TaNb6 (I4/mmm)
functional: MACE-MPA-0 (machine-learned potential)
elastic stiffness c11: 232.4 GPa
elastic stiffness c12: 128.1 GPa
elastic stiffness c13: 128.4 GPa
elastic stiffness c33: 235.9 GPa
elastic stiffness c44: -11.25 GPa

K<sub>2</sub>TiN<sub>2</sub> (P-3m1, no. 164)
functional: PET-MAD-S 1.6 (machine-learned potential)
elastic stiffness c11: 140.8 GPa
elastic stiffness c12: 32.58 GPa
elastic stiffness c13: 0.16 GPa
elastic stiffness c33: 0.78 GPa
elastic stiffness c44: 0.26 GPa

Cu<sub>3</sub>As (Pm-3m, no. 221)
functional: hybrid DFT (HSE06)
remark: doubtful: the cell is unstable against strain in DFT
elastic stiffness c11: 136.2 GPa
elastic stiffness c12: 7.17 GPa
elastic stiffness c44: -1.79 GPa

MoPtPdCu (F-43m, no. 216)
functional: PET-OMat-S (machine-learned potential)
remark: doubtful: the cell is unstable against strain in DFT
elastic stiffness c11: 150.6 GPa
elastic stiffness c12: 227.2 GPa
elastic stiffness c44: 80.05 GPa

Cs<sub>3</sub>VTe<sub>4</sub> (I-43m, no. 217)
functional: DFT-LDA
elastic stiffness c11: 32.08 GPa
elastic stiffness c12: 6.29 GPa
elastic stiffness c44: -5.01 GPa

CsNaMg<sub>2</sub>P<sub>2</sub> (P4mm, no. 99)
functional: MACE-MPA-0 (machine-learned potential)
elastic stiffness c11: 66.18 GPa
elastic stiffness c12: 5.08 GPa
elastic stiffness c13: 8.64 GPa
elastic stiffness c33: 23.59 GPa
elastic stiffness c44: -0.53 GPa

V<sub>2</sub>Ru<sub>3</sub> (I4/mmm, no. 139)
functional: MACE-MPA-0 (machine-learned potential)
elastic stiffness c11: 307.3 GPa
elastic stiffness c12: 138.4 GPa
elastic stiffness c13: 177.8 GPa
elastic stiffness c33: 359.4 GPa
elastic stiffness c44: -17.24 GPa

Y<sub>2</sub>Pd<sub>12</sub>BiAs (I4/mmm, no. 139)
functional: SevenNet-0 (machine-learned potential)
elastic stiffness c11: 134.6 GPa
elastic stiffness c12: 143.5 GPa
elastic stiffness c13: 101.8 GPa
elastic stiffness c33: 152.3 GPa
elastic stiffness c44: 32.87 GPa